Relaxed structures from a DFT study of Hf on Si's site at the I3 (T2) stacking fault on (0001) in Si (P63/mmc)

They can include metastable forms, forms that only their symmetry keeps from distorting, and reference structures, such as a clean host or a free molecule. Many lattices were held, and may come from another functional. Learned potentials proposed many of the starting structures, and made any amorphous part.

A periodic cell with the fault and a point defect at one site (1 Hf and 239 Si atoms), relaxed in r2SCAN:
240
Lattice="11.487 -6.632 0 0 13.264 0 0 0 31.6319" pbc="T T T"
Si 5.74 -3.314 0.036
Si 7.657 0 0.043
Si 5.749 3.319 0.036
Si 0 6.627 0.036
Si 3.828 6.632 0.043
Si 9.499 -3.235 0.058
Si 3.936 0.024 0.059
Si 9.54 3.211 0.059
Si 1.989 3.396 0.058
Si 7.551 6.656 0.059
Si 1.948 9.843 0.059
Si 0 0 1.973
Si 5.745 -3.316 2.404
Si 9.581 -3.314 2.414
Si 3.827 -0.007 2.414
Si 7.658 0 2.408
Si 1.907 3.318 2.414
Si 5.743 3.316 2.404
Si 9.568 3.322 2.414
Si 0 6.633 2.404
Si 3.829 6.632 2.408
Si 7.661 6.625 2.414
Si 1.92 9.954 2.414
Si 1.832 -1.057 3.095
Si 0.001 2.115 3.096
Si 9.656 5.575 3.096
Si 7.659 -4.421 3.195
Si 5.744 -1.107 3.205
Si 9.576 -1.104 3.205
Si 3.829 2.211 3.195
Si 7.657 2.213 3.205
Si 1.913 5.528 3.205
Si 5.745 5.525 3.205
Si 0.001 8.844 3.195
Si 3.832 8.845 3.205
Si 1.895 -1.093 5.49
Si 0.001 2.188 5.49
Si 9.594 5.539 5.49
Si 7.657 -4.42 5.561
Si 5.743 -1.105 5.569
Si 9.574 -1.106 5.569
Si 3.831 2.212 5.561
Si 7.659 2.213 5.569
Si 1.914 5.526 5.569
Si 5.745 5.527 5.569
Si 0.001 8.841 5.561
Si 3.83 8.845 5.57
Si 9.588 -3.328 6.336
Si 0.001 0.001 6.342
Si 3.812 -0.006 6.336
Si 1.9 3.304 6.336
Si 9.576 3.335 6.336
Si 7.676 6.626 6.336
Si 1.912 9.967 6.336
Si 5.745 -3.316 6.365
Si 7.659 0.001 6.366
Si 5.743 3.316 6.365
Si 0.001 6.633 6.365
Si 3.83 6.633 6.366
Si 5.746 -3.317 8.731
Si 9.58 -3.32 8.711
Si 0.001 0.001 8.713
Si 3.822 -0.003 8.711
Si 7.659 0.001 8.732
Si 1.908 3.312 8.711
Si 5.742 3.315 8.731
Si 9.574 3.325 8.711
Si 0.001 6.635 8.731
Si 3.83 6.633 8.732
Si 7.666 6.629 8.711
Si 1.915 9.957 8.711
Si 7.665 -4.424 9.516
Si 1.912 -1.103 9.522
Si 5.74 -1.103 9.522
Si 9.574 -1.11 9.522
Si 0.001 2.207 9.522
Si 3.824 2.208 9.517
Si 7.663 2.215 9.522
Si 1.914 5.522 9.522
Si 5.749 5.529 9.522
Si 9.577 5.529 9.521
Si 3.826 8.847 9.522
Si 0.001 8.85 9.516
Si 7.66 -4.422 11.89
Si 1.914 -1.104 11.894
Si 5.742 -1.104 11.895
Si 9.573 -1.107 11.895
Si 0.001 2.21 11.894
Si 3.828 2.21 11.89
Si 7.661 2.213 11.895
Si 1.915 5.525 11.895
Si 5.746 5.528 11.895
Si 9.574 5.528 11.894
Si 0.001 8.845 11.89
Si 3.827 8.845 11.895
Si 5.745 -3.316 12.688
Si 9.573 -3.317 12.69
Si 0 0 12.691
Si 3.828 0.001 12.691
Si 7.658 0 12.689
Si 1.915 3.315 12.691
Si 5.743 3.316 12.688
Si 9.574 3.318 12.69
Si 0 6.633 12.688
Si 3.829 6.632 12.689
Si 7.66 6.633 12.69
Si 1.913 9.95 12.691
Si 5.745 -3.316 15.042
Si 9.573 -3.317 15.043
Si 0.001 0 15.044
Si 3.828 0.001 15.043
Si 7.659 0 15.043
Si 1.915 3.315 15.043
Si 5.743 3.316 15.042
Si 9.574 3.317 15.043
Si 0.001 6.634 15.042
Si 3.83 6.632 15.043
Si 7.66 6.633 15.043
Si 1.914 9.949 15.043
Si 9.573 -5.527 15.84
Si 3.83 -2.211 15.837
Si 7.659 -2.211 15.839
Si 1.914 1.105 15.84
Si 5.743 1.105 15.839
Si 9.573 1.107 15.839
Si 0 4.422 15.837
Si 3.828 4.421 15.839
Si 7.658 4.421 15.837
Si 1.915 7.739 15.839
Si 5.745 7.737 15.839
Si 0 11.054 15.84
Si 9.573 -5.527 18.214
Si 3.829 -2.211 18.211
Si 7.66 -2.212 18.214
Si 1.914 1.105 18.214
Si 5.741 1.104 18.214
Si 9.572 1.108 18.214
Si 0 4.421 18.211
Si 3.827 4.42 18.214
Si 7.658 4.421 18.211
Si 1.915 7.74 18.214
Si 5.746 7.736 18.214
Si 0 11.054 18.214
Si 5.744 -3.316 19.006
Si 9.576 -3.317 19.011
Si 0 0 19.012
Si 3.826 -0.002 19.011
Si 7.658 0 19.007
Si 1.912 3.315 19.011
Si 5.743 3.316 19.006
Si 9.573 3.319 19.011
Si 0 6.632 19.006
Si 3.829 6.632 19.007
Si 7.661 6.63 19.011
Si 1.915 9.951 19.011
Si 5.742 -3.316 21.358
Si 9.575 -3.32 21.366
Si 0 0 21.366
Si 3.824 -0.001 21.366
Si 7.658 0 21.358
Si 1.911 3.312 21.366
Si 5.744 3.316 21.358
Si 9.573 3.32 21.366
Si 0 6.63 21.358
Si 3.829 6.632 21.358
Si 7.662 6.631 21.366
Si 1.913 9.952 21.366
Si 7.656 -4.421 22.154
Si 1.908 -1.102 22.174
Si 5.742 -1.105 22.153
Si 9.572 -1.107 22.153
Si 0 2.203 22.174
Si 3.831 2.211 22.155
Si 7.659 2.211 22.153
Si 1.914 5.525 22.153
Si 5.744 5.527 22.153
Si 9.578 5.53 22.175
Si 0 8.84 22.154
Si 3.828 8.843 22.154
Si 7.657 -4.421 24.525
Si 5.744 -1.106 24.524
Si 9.573 -1.105 24.523
Si 3.83 2.211 24.525
Si 7.657 2.21 24.523
Si 1.914 5.527 24.523
Si 5.743 5.526 24.523
Si 0 8.841 24.525
Si 3.83 8.842 24.524
Si 1.914 -1.105 24.556
Si 0 2.21 24.556
Si 9.573 5.527 24.556
Si 5.742 -3.316 25.324
Si 9.567 -3.314 25.331
Si 3.834 0.003 25.332
Si 7.658 0 25.32
Si 1.92 3.318 25.332
Si 5.744 3.316 25.324
Si 9.573 3.309 25.331
Si 0 6.631 25.324
Si 3.829 6.631 25.32
Si 7.652 6.635 25.332
Si 1.914 9.942 25.332
Si 0 0 25.385
Si 5.735 -3.312 27.692
Si 9.559 -3.317 27.698
Si 3.835 0.011 27.699
Si 7.658 0 27.685
Si 1.927 3.315 27.698
Si 5.751 3.32 27.692
Si 9.579 3.304 27.698
Si 0 6.622 27.692
Si 3.829 6.632 27.686
Si 7.652 6.643 27.698
Si 1.907 9.936 27.699
Si 0 0 27.799
Si 7.647 -4.415 28.498
Si 5.749 -1.103 28.497
Si 9.568 -1.103 28.497
Si 3.84 2.217 28.498
Si 7.658 2.205 28.497
Si 1.919 5.529 28.497
Si 5.739 5.529 28.497
Si 0 8.829 28.498
Si 3.829 8.837 28.497
Si 1.981 -1.144 28.561
Si 0 2.287 28.561
Si 9.506 5.488 28.561
Hf -0.001 13.263 30.618
Si 7.65 -4.416 30.86
Si 2.176 -1.256 30.918
Si 5.792 -1.116 30.861
Si 9.556 -1.058 30.861
Si 3.839 2.216 30.86
Si 7.625 2.173 30.861
Si 0 2.513 30.917
Si 9.309 5.374 30.917
Si 5.695 5.517 30.861
Si 1.93 5.573 30.861
Si 0.001 8.832 30.86
Si 3.862 8.804 30.861

A periodic cell with the fault and a point defect at one site (1 Hf and 239 Si atoms), relaxed in r2SCAN:
240
Lattice="11.487 -6.632 0 0 13.264 0 0 0 31.6319" pbc="T T T"
Si 5.744 -3.317 0.022
Si 9.545 -3.273 0.026
Si 3.879 0.002 0.026
Si 7.658 -0.001 0.032
Si 5.744 3.316 0.022
Si 9.549 3.269 0.026
Si 1.943 3.358 0.026
Si 0 6.632 0.022
Si 3.829 6.631 0.032
Si 7.607 6.634 0.026
Si 1.938 9.901 0.026
Si 5.744 -3.317 2.393
Si 9.574 -3.313 2.398
Si 3.83 -0.004 2.397
Si 7.658 -0.001 2.397
Si 1.913 3.319 2.398
Si 5.743 3.315 2.393
Si 9.568 3.314 2.398
Si 0 6.632 2.393
Si 3.829 6.631 2.397
Si 7.656 6.628 2.397
Si 1.919 9.946 2.397
Si 0 -0.001 2.563
Si 7.658 -4.422 3.193
Si 5.745 -1.106 3.197
Si 9.573 -1.104 3.197
Si 0 2.238 3.233
Si 3.829 2.21 3.193
Si 7.656 2.209 3.198
Si 1.915 5.528 3.197
Si 5.742 5.525 3.197
Si 9.549 5.512 3.233
Si 0 8.842 3.193
Si 3.831 8.841 3.198
Si 1.939 12.143 3.233
Si 5.746 -1.108 5.567
Si 9.573 -1.105 5.567
Si 0 2.228 5.595
Si 3.827 2.208 5.565
Si 7.655 2.208 5.567
Si 1.914 5.527 5.567
Si 5.741 5.524 5.567
Si 9.556 5.515 5.595
Si 0 8.843 5.565
Si 3.832 8.84 5.567
Si 7.66 8.84 5.565
Si 1.931 12.147 5.595
Si 5.745 -3.318 6.365
Si 9.566 -3.311 6.377
Si 3.838 0.001 6.377
Si 7.658 -0.001 6.366
Si 1.921 3.321 6.377
Si 5.741 3.314 6.365
Si 9.57 3.305 6.377
Si 0 6.633 6.365
Si 3.828 6.631 6.366
Si 7.649 6.633 6.376
Si 1.917 9.937 6.377
Si 0 13.262 6.361
Si 9.568 -3.317 8.742
Si 3.832 0 8.741
Si 7.658 -0.003 8.734
Si 1.918 3.315 8.742
Si 5.744 3.314 8.734
Si 9.573 3.309 8.742
Si 0 6.629 8.734
Si 3.829 6.629 8.734
Si 7.654 6.632 8.741
Si 1.914 9.941 8.742
Si 5.743 9.946 8.734
Si 0 13.262 8.73
Si 5.745 -1.109 9.534
Si 9.572 -1.106 9.534
Si 0 2.208 9.531
Si 3.832 2.21 9.538
Si 7.657 2.207 9.534
Si 1.915 5.526 9.534
Si 5.742 5.523 9.534
Si 9.573 5.524 9.531
Si 0 8.837 9.539
Si 3.831 8.839 9.534
Si 7.655 8.842 9.538
Si 1.915 12.156 9.531
Si 5.744 -1.109 11.903
Si 9.573 -1.107 11.903
Si 0 2.208 11.9
Si 3.831 2.208 11.906
Si 7.657 2.207 11.903
Si 1.915 5.525 11.903
Si 5.743 5.523 11.903
Si 9.573 5.524 11.9
Si 0 8.838 11.906
Si 3.83 8.839 11.903
Si 7.657 8.84 11.906
Si 1.914 12.156 11.9
Si 9.573 -3.319 12.694
Si 3.829 -0.004 12.694
Si 7.658 -0.003 12.696
Si 1.914 3.313 12.694
Si 5.744 3.313 12.698
Si 9.572 3.313 12.694
Si 0 6.628 12.698
Si 3.829 6.629 12.696
Si 7.658 6.628 12.694
Si 1.915 9.945 12.694
Si 5.743 9.945 12.698
Si 0 13.261 12.694
Si 9.574 -3.319 15.043
Si 3.829 -0.003 15.043
Si 7.659 -0.003 15.045
Si 1.915 3.313 15.043
Si 5.745 3.313 15.046
Si 9.573 3.314 15.043
Si 0.001 6.629 15.046
Si 3.83 6.629 15.045
Si 7.659 6.629 15.044
Si 1.915 9.946 15.043
Si 5.744 9.945 15.046
Si 0.001 13.261 15.043
Si 7.659 -2.214 15.836
Si 1.915 1.102 15.836
Si 5.743 1.102 15.836
Si 9.573 1.103 15.836
Si 0.001 4.418 15.836
Si 3.829 4.418 15.836
Si 7.659 4.419 15.837
Si 1.915 7.735 15.836
Si 5.745 7.734 15.836
Si 9.573 7.734 15.836
Si 0.001 11.051 15.836
Si 3.829 11.051 15.836
Si 7.66 -2.214 18.206
Si 1.915 1.103 18.207
Si 5.743 1.102 18.206
Si 9.573 1.104 18.206
Si 0.001 4.418 18.206
Si 3.829 4.418 18.206
Si 7.659 4.419 18.206
Si 1.915 7.736 18.206
Si 5.745 7.734 18.206
Si 9.574 7.735 18.207
Si 0.001 11.051 18.207
Si 3.829 11.051 18.206
Si 9.574 -3.319 19
Si 3.829 -0.003 19
Si 7.659 -0.002 18.997
Si 1.914 3.313 19
Si 5.745 3.314 18.996
Si 9.573 3.314 19
Si 0.001 6.629 18.996
Si 3.83 6.63 18.997
Si 7.66 6.629 19
Si 1.915 9.946 19
Si 5.744 9.946 18.996
Si 0.001 13.262 19.001
Si 9.574 -3.318 21.349
Si 3.829 -0.003 21.349
Si 7.658 -0.002 21.345
Si 1.914 3.314 21.349
Si 5.745 3.314 21.343
Si 9.572 3.315 21.349
Si 0.001 6.63 21.343
Si 3.83 6.63 21.345
Si 7.659 6.629 21.349
Si 1.916 9.947 21.349
Si 5.743 9.946 21.343
Si 0 -0.002 21.35
Si 5.746 -1.109 22.138
Si 9.573 -1.105 22.138
Si 0.001 2.208 22.146
Si 3.831 2.21 22.136
Si 7.657 2.208 22.138
Si 1.915 5.527 22.138
Si 5.742 5.523 22.138
Si 9.574 5.526 22.146
Si 0.001 8.839 22.136
Si 3.831 8.84 22.138
Si 7.657 8.842 22.136
Si 1.914 12.158 22.146
Si 7.653 -4.419 24.502
Si 1.915 -1.106 24.517
Si 5.749 -1.108 24.506
Si 9.573 -1.102 24.506
Si 0.001 2.209 24.517
Si 3.836 2.213 24.502
Si 7.655 2.207 24.506
Si 1.916 5.53 24.506
Si 5.739 5.524 24.506
Si 9.573 5.526 24.517
Si 0.001 8.835 24.502
Si 3.833 8.839 24.506
Si 5.742 -3.316 25.312
Si 9.565 -3.312 25.296
Si 3.838 0.003 25.296
Si 7.659 -0.001 25.31
Si 1.922 3.319 25.296
Si 5.746 3.316 25.311
Si 9.573 3.306 25.296
Si 0 6.629 25.312
Si 3.829 6.631 25.31
Si 7.65 6.635 25.296
Si 1.915 9.938 25.296
Si 0 13.262 25.326
Si 5.744 -3.316 27.682
Si 9.559 -3.304 27.659
Si 0 0 27.705
Si 3.846 0.005 27.659
Si 7.658 0 27.68
Si 1.928 3.328 27.659
Si 5.743 3.316 27.682
Si 9.568 3.297 27.659
Si 0 6.631 27.682
Si 3.829 6.632 27.68
Si 7.641 6.637 27.659
Si 1.919 9.929 27.659
Si 1.948 -1.125 28.432
Si 0 2.249 28.432
Si 9.54 5.507 28.432
Si 7.66 -4.423 28.477
Si 5.749 -1.106 28.485
Si 9.571 -1.101 28.484
Si 3.828 2.209 28.477
Si 7.655 2.207 28.484
Si 1.917 5.531 28.484
Si 5.739 5.526 28.484
Si 0 8.844 28.477
Si 3.833 8.839 28.484
Si 7.657 -4.421 30.849
Si 2.11 -1.219 30.763
Si 3.831 2.211 30.849
Si 0 2.439 30.762
Si 9.375 5.412 30.762
Si 0 8.84 30.848
Si 5.774 -1.11 30.855
Si 9.559 -1.076 30.855
Si 7.639 2.184 30.855
Si 5.712 5.523 30.855
Si 1.926 5.556 30.855
Si 3.849 8.816 30.855
Hf -0.001 0.001 31.615
